monoclinic LaY3Se6 (space group P2_1/m, monoclinic)
functional: r2SCAN+rVV10
maximum phonon frequency: 255 cm-1
frequency of the highest longitudinal optical (LO) mode at the Γ point: 255 cm-1
average phonon frequency: 136 cm-1
ΘD from the first moment of the phonon DOS: 261 K
largest frequency gap in the phonon band structure: 0 cm-1
energy of zero-point lattice vibrations: 25.3 meV atom⁻¹

Ba2VSe4 (space group P21/m)
functional: r2SCAN+rVV10
remark: may be too low, without LO-TO splitting
maximum phonon frequency: 377 cm-1

YBi2WO8 (space group Cmmm)
functional: r2SCAN meta-GGA
remark: has imaginary modes; may be too low, without LO-TO splitting
maximum phonon frequency: 794 cm-1

tetragonal GdBi2O4Cl (space group P4/mmm, tetragonal)
functional: r2SCAN meta-GGA
maximum phonon frequency: 580 cm-1
average phonon frequency: 254 cm-1
ΘD from the first moment of the phonon DOS: 487 K
largest frequency gap in the phonon band structure: 0 cm-1
energy of zero-point lattice vibrations: 47.2 meV atom⁻¹
specific isochoric heat capacity cv at T = 298 K: 0.253 J/(g K)